Formula, Space group, Theory, Result
titanium tantalum nitride (Ti3Ta3N7), R3, DFT (r2SCAN), "spectral width of the hyperbolic region 0.00 eV; chroma C* 22; L* colour parameter 82; CIELAB red–green component 1; b* component in CIE L*a*b* color space 22; minimum principal-axis plasma energy ħω_p,min 1.96 eV"
Li4Pd2GeTe, P-4m2, r²SCAN+rVV10, "spectral width of the hyperbolic region 0.00 eV; chroma C* 5; L* colour parameter 65; CIELAB red–green component 2; b* component in CIE L*a*b* color space 4; minimum principal-axis plasma energy ħω_p,min 3.47 eV"
bismuth tin telluride (BiSn3Te2), P-3m1, r²SCAN+rVV10, "spectral width of the hyperbolic region 0.00 eV; chroma C* 3; L* colour parameter 84; CIELAB red–green component 1; b* component in CIE L*a*b* color space 3; minimum principal-axis plasma energy ħω_p,min 1.85 eV"
CoNiGa2, Fm-3m, r²SCAN+rVV10, "spectral width of the hyperbolic region 0.00 eV; chroma C* 2; L* colour parameter 73; CIELAB red–green component 0.00; b* component in CIE L*a*b* color space -2; minimum principal-axis plasma energy ħω_p,min 6.49 eV"
intermetallic Na3SnBi2, Fmmm, r²SCAN+rVV10, "spectral width of the hyperbolic region 1.53 eV; chroma C* 1; L* colour parameter 84; CIELAB red–green component -1; b* component in CIE L*a*b* color space 0.0; minimum principal-axis plasma energy ħω_p,min 2.09 eV"
tin sulfide (Sn3S4), Pm-3m, r²SCAN+rVV10, "spectral width of the hyperbolic region 0.00 eV; chroma C* 24; L* colour parameter 62; CIELAB red–green component -10; b* component in CIE L*a*b* color space -22; minimum principal-axis plasma energy ħω_p,min 5.11 eV"
Zr3C2Cl2, P63/mmc, DFT (r2SCAN), spectral width of the hyperbolic region 0.00 eV; chroma C* 20; L* colour parameter 63; CIELAB red–green component 12; b* component in CIE L*a*b* color space 15; α_sol (flat surface) 60 %
intermetallic RuPt2, P4/nmm, r²SCAN+rVV10, "spectral width of the hyperbolic region 0.00 eV; chroma C* 4; L* colour parameter 90; CIELAB red–green component 0.00; b* component in CIE L*a*b* color space 4; minimum principal-axis plasma energy ħω_p,min 5.23 eV"
Sn3Ge, P-4m2, r²SCAN+rVV10, spectral width of the hyperbolic region 0.00 eV; chroma C* 5; L* colour parameter 71; CIELAB red–green component 1; b* component in CIE L*a*b* color space -5; α_sol (flat surface) 54 %
K2Na6PdGa, P4/nmm, DFT (r2SCAN), "spectral width of the hyperbolic region 0.00 eV; chroma C* 6; L* colour parameter 91; CIELAB red–green component -2; b* component in CIE L*a*b* color space 6; minimum principal-axis plasma energy ħω_p,min 2.78 eV"
CaTi4N5, R-3m, DFT (r2SCAN), "spectral width of the hyperbolic region 0.02 eV; chroma C* 21; L* colour parameter 52; CIELAB red–green component 21; b* component in CIE L*a*b* color space -2; minimum principal-axis plasma energy ħω_p,min 2.55 eV"
TaC, P63/mmc, r²SCAN+rVV10, "spectral width of the hyperbolic region 0.00 eV; chroma C* 15; L* colour parameter 80; CIELAB red–green component 3; b* component in CIE L*a*b* color space 14; minimum principal-axis plasma energy ħω_p,min 3.24 eV"
tantalum ruthenium silicide (TaRuSi), Pnma, DFT (r2SCAN), "spectral width of the hyperbolic region 0.00 eV; chroma C* 2; L* colour parameter 78; CIELAB red–green component -1; b* component in CIE L*a*b* color space 2; minimum principal-axis plasma energy ħω_p,min 2.59 eV"
CoGaAl, Pnma, DFT (r2SCAN), "spectral width of the hyperbolic region 0.00 eV; chroma C* 10; L* colour parameter 70; CIELAB red–green component 7; b* component in CIE L*a*b* color space 7; minimum principal-axis plasma energy ħω_p,min 2.87 eV"
Ti9B2N8, R-3m, DFT (r2SCAN), "spectral width of the hyperbolic region 0.00 eV; chroma C* 24; L* colour parameter 76; CIELAB red–green component 7; b* component in CIE L*a*b* color space 23; minimum principal-axis plasma energy ħω_p,min 4.82 eV"
potassium indium phosphide (K6InP2), I4/mcm, r²SCAN+rVV10, "spectral width of the hyperbolic region 0.00 eV; chroma C* 18; L* colour parameter 44; CIELAB red–green component 14; b* component in CIE L*a*b* color space 12; minimum principal-axis plasma energy ħω_p,min 1.61 eV"
Al3CrZr24N32, P-3m1, DFT (r2SCAN), "spectral width of the hyperbolic region 0.04 eV; chroma C* 16; L* colour parameter 63; CIELAB red–green component 1; b* component in CIE L*a*b* color space 16; minimum principal-axis plasma energy ħω_p,min 1.10 eV"
Zr3As2Se2, R-3m, DFT (r2SCAN), "spectral width of the hyperbolic region 0.28 eV; chroma C* 8; L* colour parameter 65; CIELAB red–green component -2; b* component in CIE L*a*b* color space -7; minimum principal-axis plasma energy ħω_p,min 1.03 eV"
intermetallic Li2PtIn, F-43m, DFT (r2SCAN), "spectral width of the hyperbolic region 0.00 eV; chroma C* 21; L* colour parameter 89; CIELAB red–green component -4; b* component in CIE L*a*b* color space 20; minimum principal-axis plasma energy ħω_p,min 7.21 eV"
magnesium indium germanide (Mg3In3Ge2), P63/mcm, DFT (r2SCAN), "spectral width of the hyperbolic region 0.00 eV; chroma C* 1; L* colour parameter 93; CIELAB red–green component 0.00; b* component in CIE L*a*b* color space -1; minimum principal-axis plasma energy ħω_p,min 5.07 eV"
Ge2TeSe2, P4/nmm, DFT (r2SCAN), "spectral width of the hyperbolic region 0.53 eV; chroma C* 4; L* colour parameter 82; CIELAB red–green component -4; b* component in CIE L*a*b* color space 1; minimum principal-axis plasma energy ħω_p,min 0.73 eV"
Pa2Fe3Co, Cm, DFT (r2SCAN), "spectral width of the hyperbolic region 0.00 eV; chroma C* 1; L* colour parameter 80; CIELAB red–green component 0.00; b* component in CIE L*a*b* color space 1; minimum principal-axis plasma energy ħω_p,min 1.43 eV"
Ga9ON7, P3m1, DFT (r2SCAN), "spectral width of the hyperbolic region 0.34 eV; chroma C* 20; L* colour parameter 56; CIELAB red–green component -8; b* component in CIE L*a*b* color space 18; minimum principal-axis plasma energy ħω_p,min 0.29 eV"
lithium barium yttrium telluride (Li2BaY4Te6), R3m, DFT (r2SCAN), "spectral width of the hyperbolic region 0.13 eV; chroma C* 21; L* colour parameter 39; CIELAB red–green component 18; b* component in CIE L*a*b* color space -11; minimum principal-axis plasma energy ħω_p,min 0.37 eV"
Ba5Bi6O18, R3, DFT (r2SCAN), "spectral width of the hyperbolic region 0.50 eV; chroma C* 5; L* colour parameter 45; CIELAB red–green component -3; b* component in CIE L*a*b* color space -4; minimum principal-axis plasma energy ħω_p,min 0.47 eV"
intermetallic Hf2Ni2Sn, P42/mnm, DFT (r2SCAN), "spectral width of the hyperbolic region 0.00 eV; chroma C* 3; L* colour parameter 79; CIELAB red–green component 2; b* component in CIE L*a*b* color space 3; minimum principal-axis plasma energy ħω_p,min 2.18 eV"
Nb2MoC2Cl2, R-3m, DFT (r2SCAN), "spectral width of the hyperbolic region 0.06 eV; chroma C* 4; L* colour parameter 68; CIELAB red–green component -1; b* component in CIE L*a*b* color space -4; minimum principal-axis plasma energy ħω_p,min 1.20 eV"
Ga10ON8, P3m1, DFT (r2SCAN), "spectral width of the hyperbolic region 0.22 eV; chroma C* 11; L* colour parameter 52; CIELAB red–green component 4; b* component in CIE L*a*b* color space 10; minimum principal-axis plasma energy ħω_p,min 0.85 eV"
famatinite Cu3SbS4, I-42m, DFT (r2SCAN), spectral width of the hyperbolic region 0.00 eV; chroma C* 7; L* colour parameter 58; CIELAB red–green component 5; b* component in CIE L*a*b* color space -5; α_sol (flat surface) 69 %
intermetallic KPt2Zn2, I4/mmm, DFT (r2SCAN), "spectral width of the hyperbolic region 0.00 eV; chroma C* 1; L* colour parameter 74; CIELAB red–green component 1; b* component in CIE L*a*b* color space 0.0; minimum principal-axis plasma energy ħω_p,min 4.06 eV"
titanium molybdenum carbide (Ti3MoC3), Cmcm, DFT (r2SCAN), "spectral width of the hyperbolic region 0.00 eV; chroma C* 3; L* colour parameter 75; CIELAB red–green component 1; b* component in CIE L*a*b* color space 3; minimum principal-axis plasma energy ħω_p,min 2.73 eV"
hafnium telluride (HfTe), P-6m2, r²SCAN+rVV10, spectral width of the hyperbolic region 0.00 eV; chroma C* 3; L* colour parameter 72; CIELAB red–green component 2; b* component in CIE L*a*b* color space -2; α_sol (flat surface) 52 %